First-principles data

According to r2SCAN, an In atom (bonded to 5 O; to 6 O without the defect; 2.29 Å from the defect) at an O vacancy (charge +2; the missing O was bonded to 3 In; nearest metals In at 2.2 Å, In at 2.3 Å, In at 2.4 Å, Ga at 3.6 Å and Ga at 3.8 Å) in amorphous indium gallium oxide with an atomic In:Ga ratio of 3:1 (remark: such values missed their lab check, which had only other elements; a learned potential made the glass; includes a lasting rearrangement of the glass) has a ¹¹⁵In quadrupolar coupling constant C_Q of 169 MHz and a quadrupole asymmetry parameter η of 0.47. According to r2SCAN, an In atom (bonded to 6 O; 3.80 Å from the defect) at an O vacancy holding one H (charge +1; as H on metal; the missing O was bonded to 1 In, 2 Ga and 1 Zn; nearest metals Ga at 1.8 Å, In at 2.3 Å, Ga at 2.8 Å, Zn at 2.9 Å and Zn at 3.2 Å) in amorphous In-Ga-Zn oxide (In:Ga:Zn = 1:4:1) (remark: such values missed their lab check, which had only other elements; a learned potential made the glass) has a ¹¹⁵In quadrupolar coupling constant C_Q of 195 MHz and a quadrupole asymmetry parameter η of 0.83. At the LAK on r2SCAN geometries level, an In atom (bonded to 5 O; to 4 O without the defect; 3.96 Å from the defect) at interstitial H (charge -1; as H on metal; nearest metals In at 1.8 Å, In at 2.0 Å, Zn at 2.4 Å, Zn at 2.7 Å and In at 3.2 Å) in amorphous In-Ga-Zn oxide (In:Ga:Zn = 2:1:2) (remark: such values missed their lab check, which had only other elements; a learned potential made the glass; usually not the lowest form at this charge) shows a ¹¹⁵In quadrupolar coupling constant C_Q of -183 MHz. According to HSE06 on r2SCAN geometries, an In atom (bonded to 6 O at 2.11 to 2.25 Å) in amorphous indium gallium oxide with an atomic In:Ga ratio of 2:1 (melt-quench model no. 6, without defects) (remark: such values missed their lab check, which had only other elements; a learned potential made the glass) has a ¹¹⁵In quadrupolar coupling constant C_Q of 46 MHz. At the r2SCAN level, an In atom (with a share of the trapped electrons; neighbours O at 2.09, 2.27, 2.30 and 2.61 Å; nearest metal In at 2.80 Å; 1.85 Å from the defect) at an O vacancy (charge 0; the missing O was bonded to 3 In; nearest metals In at 1.9 Å, In at 2.0 Å, In at 2.3 Å, In at 2.5 Å and In at 3.4 Å) in amorphous In2O3 (remark: such values missed their lab check, which had only other elements; a learned potential made the glass; it may ionize in a larger cell; includes a lasting rearrangement of the glass) shows a ¹¹⁵In quadrupolar coupling constant C_Q of -446 MHz and a quadrupole asymmetry parameter η of 0.28. According to r2SCAN, an In atom (bonded to 5 O; 2.84 Å from the defect) at interstitial H (charge -1; as H on metal; nearest metals In at 1.8 Å, In at 2.2 Å, In at 2.8 Å, In at 3.0 Å and In at 3.3 Å) in amorphous indium zinc oxide with an atomic In:Zn ratio of 5:1 (remark: such values missed their lab check, which had only other elements; a learned potential made the glass; the structure isn't a minimum in HSE06; usually not the lowest form at this charge) has a ¹¹⁵In quadrupolar coupling constant C_Q of 269 MHz and a quadrupole asymmetry parameter η of 0.38. According to r2SCAN, an In atom (bonded to 6 O at 2.15 to 2.36 Å) in amorphous In-Ga-Zn-O (In:Ga:Zn = 3:2:1) (melt-quench model no. 8, without defects) (remark: such values missed their lab check, which had only other elements; a learned potential made the glass) has a ¹¹⁵In quadrupolar coupling constant C_Q of -243 MHz and a quadrupole asymmetry parameter η of 0.65. According to HSE06 on r2SCAN geometries, an In atom (bonded to 6 O; 3.46 Å from the defect) at an O vacancy holding one H (charge -1; as H on metal; the missing O was bonded to 1 In, 1 Ga and 2 Zn; nearest metals Zn at 1.6 Å, Ga at 1.7 Å, Zn at 2.0 Å, In at 2.6 Å and Zn at 3.2 Å) in amorphous In-Ga-Zn-O (In:Ga:Zn = 4:2:3) (remark: such values missed their lab check, which had only other elements; a learned potential made the glass; it may ionize in a larger cell; metals trap two of the electrons, and in HSE06 such forms are almost never as stable as charge +1) has a ¹¹⁵In quadrupolar coupling constant C_Q of -174 MHz. At the HSE06 on r2SCAN geometries level, an In atom (bonded to 5 O; 3.35 Å from the defect) at interstitial H (charge -1; as H on metal; nearest metals Zn at 1.7 Å, Ga at 1.9 Å, Zn at 2.4 Å, Ga at 2.5 Å and In at 3.4 Å) in amorphous In-Ga-Zn-O (In:Ga:Zn = 1:2:1) (remark: such values missed their lab check, which had only other elements; a learned potential made the glass; usually not the lowest form at this charge) shows a ¹¹⁵In quadrupolar coupling constant C_Q of 226 MHz. According to HSE06 on r2SCAN geometries, an In atom (with a share of the trapped electrons; neighbours O at 2.07, 2.10, 2.26 and 2.29 Å; nearest metal In at 2.83 Å; 1.98 Å from the defect) at an O vacancy holding one H (charge -1; as H on metal; the missing O was bonded to 2 In and 2 Zn; nearest metals In at 1.7 Å, In at 2.0 Å, Zn at 2.3 Å, Zn at 2.9 Å and Ga at 3.6 Å) in amorphous In-Ga-Zn-O (In:Ga:Zn = 5:1:3) (remark: such values missed their lab check, which had only other elements; a learned potential made the glass; it may ionize in a larger cell; metals trap two of the electrons, and in HSE06 such forms are almost never as stable as charge +1) has a ¹¹⁵In quadrupolar coupling constant C_Q of -285 MHz and a quadrupole asymmetry parameter η of 0.60. According to r2SCAN, an In atom (bonded to 5 O; 2.75 Å from the defect) at interstitial H (charge +1; as a hydroxyl; nearest metals Zn at 2.4 Å, Zn at 2.5 Å, Zn at 2.6 Å, In at 2.7 Å and Zn at 3.0 Å) in amorphous indium zinc oxide with an atomic In:Zn ratio of 1:2 (remark: such values missed their lab check, which had only other elements; a learned potential made the glass) has a ¹¹⁵In quadrupolar coupling constant C_Q of 178 MHz and a quadrupole asymmetry parameter η of 0.66. At the HSE06 on r2SCAN geometries level, an In atom (bonded to 5 O; 3.14 Å from the defect) at an O vacancy (charge 0; the missing O was bonded to 1 In and 2 Ga; nearest metals Ga at 1.6 Å, In at 1.7 Å, Ga at 2.2 Å, Zn at 2.9 Å and In at 3.1 Å) in amorphous In-Ga-Zn-O (In:Ga:Zn = 2:3:1) (remark: such values missed their lab check, which had only other elements; a learned potential made the glass) shows a ¹¹⁵In quadrupolar coupling constant C_Q of 147 MHz. According to LAK on r2SCAN geometries, an In atom (bonded to 6 O and 1 H; to 6 O without the defect; 2.25 Å from the defect) at an O vacancy with one H 2.3 Å away (charge +1; as H on metal; the missing O was bonded to 1 In, 1 Ga and 2 Zn; the metals nearest to the vacant site are Ga at 2.0 Å, Zn at 2.2 Å, Zn at 2.4 Å, In at 3.0 Å and Ga at 3.1 Å) in amorphous-phase InGaZnO4 (remark: such values missed their lab check, which had only other elements; a learned potential made the glass) has a ¹¹⁵In quadrupolar coupling constant C_Q of 146 MHz. According to LAK on r2SCAN geometries, an In atom (bonded to 6 O; 3.88 Å from the defect) at an O vacancy (charge +2; the missing O was bonded to 4 In; nearest metals In at 2.2 Å, In at 2.6 Å, In at 2.7 Å, In at 3.1 Å and In at 3.6 Å) in amorphous In-Ga-Zn-O (In:Ga:Zn = 3:1:1) (remark: such values missed their lab check, which had only other elements; a learned potential made the glass) has a ¹¹⁵In quadrupolar coupling constant C_Q of 167 MHz. According to HSE06 on r2SCAN geometries, an In atom (bonded to 6 O; 2.74 Å from the defect) at interstitial H (charge -1; as a hydroxyl; nearest metals Zn at 2.3 Å, Zn at 2.5 Å, Zn at 2.7 Å, In at 2.7 Å and In at 2.7 Å) in amorphous indium zinc oxide with an atomic In:Zn ratio of 1:3 (remark: such values missed their lab check, which had only other elements; a learned potential made the glass; it may ionize in a larger cell; metals trap two of the electrons, and in HSE06 such forms are almost never as stable as charge +1) has a ¹¹⁵In quadrupolar coupling constant C_Q of 189 MHz. At the LAK on r2SCAN geometries level, an In atom (bonded to 5 O; to 6 O without the defect; 2.98 Å from the defect) at interstitial H (charge -1; as H on metal; nearest metals In at 1.8 Å, In at 1.9 Å, Zn at 2.9 Å, In at 3.0 Å and In at 3.2 Å) in amorphous indium zinc oxide with an atomic In:Zn ratio of 2:1 (remark: such values missed their lab check, which had only other elements; a learned potential made the glass; usually not the lowest form at this charge) shows a ¹¹⁵In quadrupolar coupling constant C_Q of -145 MHz.